Within PBEsol+DMFT, Y2FeAu [P4/mmm] is found to have a maximum dynamically screened moment of a d shell in the paramagnetic state of 0.872 μB, a largest equal-time local magnetic moment of any d shell of 1.913 μB and a quasiparticle mass enhancement of 1.710.
Ba2PdNiSb2 [P-6m2] (biaxial ε_∥ = +2.4%, (0001) plane) was studied in DFT-LDA, where its calculated band-gap energy equals 0.00 eV.
Within r2SCAN+rVV10, SnHfMoS6 [P3m1] (under 2 GPa) is found to have a volume per atom of 20.0 Å³ per atom.
Within HLE17, YInCl6 [C2] is found to have a lowest photon energy hν with α ≥ 10 μm⁻¹ of 4.492 eV, a reflectance at 589 nm of 8.060 %, an index of refraction at 589 nm of 1.793, an extinction coefficient κ (λ = 589 nm) of 0.000, an index of refraction at 193 nm of 2.344 and an extinction coefficient κ (λ = 193 nm) of 1.027.
Mg2NiLi [Fm-3m] was studied in HSE12s, where its calculated band-gap energy equals 0.00 eV.
Within r2SCAN+D4, Li6UO6 [R-3m] (+3% biaxial strain in the (0001) plane) (remark: doubtful) is found to have a directionally averaged hole effective mass (harmonic mean) of 2.511 m_0.
Pb4Sn3S6Se [Cm] (uniaxial strain ∥ [010]: -2%) was studied in HSE06 hybrid DFT, where its calculated band-gap energy equals 0.35 eV.
GaBr2 [C2/m] was studied in HSE06 hybrid DFT, where its calculated band-gap energy equals 3.38 eV.